Computed values

Formula	Space group	System	Theory	Result
NbNO(110) surface	I4_1md	9.7 Å film	GGA-PBE	mean distance to the nearest neighbour 1.888 Å; distance between the film's outermost nuclei 8.699 Å; shortest distance between two atoms 1.854 Å
WPb2(0001) surface	P6_222	10.1 Å film	GGA-PBE	mean distance to the nearest neighbour 2.892 Å; distance between the film's outermost nuclei 8.245 Å; shortest distance between two atoms 2.721 Å
Bi2Sb2SeTe5(010) surface	Cm	8.6 Å film	GGA-PBEsol	mean distance to the nearest neighbour 2.813 Å; distance between the film's outermost nuclei 6.851 Å; shortest distance between two atoms 2.630 Å
Fe2P-type Pt2Ge(10-10) surface	-	17.6 Å film	GGA-PBEsol	mean distance to the nearest neighbour 2.480 Å; distance between the film's outermost nuclei 15.82 Å; shortest distance between two atoms 2.365 Å
C49 ZrSi2(001) surface	-	9.1 Å film	GGA-PBEsol	mean distance to the nearest neighbour 2.525 Å; distance between the film's outermost nuclei 7.546 Å; shortest distance between two atoms 2.365 Å
Au	-	(001) film, about 12 Å thick, with In for the outermost Au	GGA-PBE	mean distance to the nearest neighbour 2.909 Å; height between the outermost atoms 10.38 Å; distance from a replaced site to the nearest atom of the rest of the film 3.014 Å
ZnSiAsSb	-	thin (11-20)-oriented layer, about 8 Å thick (on the ordered crystal's own axes), with P for the outermost As	GGA-PBEsol	mean distance to the nearest neighbour 2.361 Å; height between the outermost atoms 6.603 Å; distance from a replaced site to the nearest atom of the rest of the film 2.149 Å
rutile-type WO2(100) surface	-	12.5 Å film	GGA-PBE	mean distance to the nearest neighbour 1.946 Å; distance between the film's outermost nuclei 12.57 Å; shortest distance between two atoms 1.875 Å
Ag2Cd	Immm	(001) surface, 18.0 Å film	GGA-PBE	mean distance to the nearest neighbour 2.924 Å; distance between the film's outermost nuclei 16.23 Å; shortest distance between two atoms 2.885 Å
AuCuIn4(100) surface	I422	10.2 Å film	GGA-PBEsol	mean distance to the nearest neighbour 2.728 Å; distance between the film's outermost nuclei 8.792 Å; shortest distance between two atoms 2.654 Å
L10 PdPt(101) surface	-	9.1 Å film	GGA-PBE	mean distance to the nearest neighbour 2.753 Å; distance between the film's outermost nuclei 6.931 Å; shortest distance between two atoms 2.731 Å
Sr2TiSnO6	I4/m	(100) surface, 11.3 Å film	GGA-PBE	mean distance to the nearest neighbour 2.062 Å; distance between the film's outermost nuclei 10.79 Å; shortest distance between two atoms 1.765 Å
Ca2Ti2MnO8	C2/m	(110) surface, 10.4 Å film	GGA-PBEsol	mean distance to the nearest neighbour 1.917 Å; distance between the film's outermost nuclei 9.111 Å; shortest distance between two atoms 1.728 Å
orthorhombic PdSn(001) surface	-	6.3 Å film	GGA-PBEsol	mean distance to the nearest neighbour 2.648 Å; distance between the film's outermost nuclei 4.917 Å; shortest distance between two atoms 2.626 Å
MgCd2ZnS4	P3m1	(11-20) surface, 10.0 Å film	GGA-PBEsol	mean distance to the nearest neighbour 2.392 Å; distance between the film's outermost nuclei 8.628 Å; shortest distance between two atoms 2.244 Å
hcp Hf	P63/mmc	(11-20) surface, 8.0 Å film	GGA-PBE	mean distance to the nearest neighbour 3.025 Å; distance between the film's outermost nuclei 6.130 Å; shortest distance between two atoms 3.015 Å